Crystal & System & Theory & Remark & Transition level above valence band of monoclinic HfO2 (+2/+1) [eV] \\
\hline
complex of one oxygen vacancy and 2 hydrogen atoms near the m-HfO$_2$(001)/a-SiO$_2$ interface & defect depth 0.5 Å from interface 2, host m-HfO$_2$ & HISS & one site in one model; a metastable level in HSE06; a nearby site is lower; a lower state of another sort isn't counted; the same calculation in HSE06 missed its lab check & 4.79 \\